Computed values

We ran DFT (r2SCAN) on the Ni$_{2}$PdPt$_{6}$(0001) surface (space group P-31m) and found that its surface energy is 1.21 J/m2.
We ran DFT (r2SCAN) on the (1-30) surface of Zn8Ga4TaSb3N16 (space group P1) and found that its surface energy is 1.40 J/m2.
We ran DFT (r2SCAN) on the YAlGeO$_{5}$(121) surface (space group Pbam) and found that its surface energy is 1.53 J/m2.
When the Nd$_{7}$ThRu$_{8}$O$_{24}$(011) surface (space group Pm) is calculated with DFT (r2SCAN), the surface energy is 1.46 J/m2.
When the B$_{13}$C$_{3}$N$_{12}$(0001) surface (space group P-3m1) is calculated with DFT (r2SCAN), the surface energy is 0.06 J/m2.
When the SrLa$_{5}$Al$_{8}$Th$_{2}$O$_{24}$(110) surface (space group P-4m2) is calculated with DFT (r2SCAN), the surface energy is 1.46 J/m2.
When the Ba$_{3}$Ca$_{3}$IrGa$_{2}$(11-20) surface (space group P-62m) is calculated with DFT (r2SCAN), the surface energy is 0.45 J/m2.
We ran r2SCAN+rVV10 on the Zn$_{2}$Be$_{8}$Se$_{7}$S$_{3}$(301) surface (space group P1) and found that its surface energy is 0.64 J/m2.
When the (0001) surface of InMo3O6 (space group P-62m) is calculated with DFT (r2SCAN), the surface energy is 0.11 J/m2.
When the LiWIn$_{26}$P$_{26}$(001) surface (space group Cm) is calculated with DFT (r2SCAN), the surface energy is 0.75 J/m2.
We ran DFT (r2SCAN) on the (001) surface of Sc5CN4 (space group I4/m) and found that its surface energy is 1.41 J/m2.
When the Ti$_{4}$Os$_{5}$Ge(103) surface (space group P2$_{1}$/m) is calculated with DFT (r2SCAN), the surface energy is 2.91 J/m2.
When the magnesium fluosilicate(100) surface (space group Fm-3m) is calculated with DFT (r2SCAN), the surface energy is 0.49 J/m2.
We ran DFT (r2SCAN) on the Hf$_{7}$Mo$_{9}$Si$_{8}$(001) surface (space group Pm) and found that its surface energy is 2.50 J/m2.
We ran DFT (r2SCAN) on the Mn$_{3}$Os$_{2}$Ir$_{4}$(107) surface (space group I4/mmm) and found that its surface energy is 2.62 J/m2.
When the La$_{8}$PdTa$_{7}$O$_{31}$F(001) surface (space group P1) is calculated with DFT (r2SCAN), the surface energy is 1.06 J/m2.
We ran DFT (r2SCAN) on the Ti$_{5}$V$_{4}$C$_{6}$(101) surface (space group P2$_{1}$/m) and found that its surface energy is 2.15 J/m2.
We ran DFT (r2SCAN) on the Mg$_{2}$OSe(001) surface (space group Pmmn) and found that its surface energy is 0.47 J/m2.
When the (100) surface of Cr2NbO3 (space group P4/mmm) is calculated with DFT (r2SCAN), the surface energy is 1.64 J/m2.
When the KSc$_{2}$AsS$_{2}$(01-13) surface (space group P-3m1) is calculated with r2SCAN+rVV10, the surface energy is 0.71 J/m2.
When the ScPt$_{5}$Si(001) surface (space group P4/mmm) is calculated with DFT (r2SCAN), the surface energy is 1.97 J/m2.
We ran r2SCAN+rVV10 on the CsPtGa$_{4}$Sn$_{2}$(110) surface (space group P4/mmm) and found that its surface energy is 0.54 J/m2.
We ran DFT (PBEsol) on the (110) facet of Na$_{7}$O$_{2}$(PO$_{4}$) (space group Cc) (remark: may be polar) and found that its surface energy is 0.50 J/m2.
When the Cs$_{8}$HfMo$_{6}$O$_{24}$(13-2) surface (space group C2/m) is calculated with DFT (r2SCAN), the surface energy is 0.28 J/m2.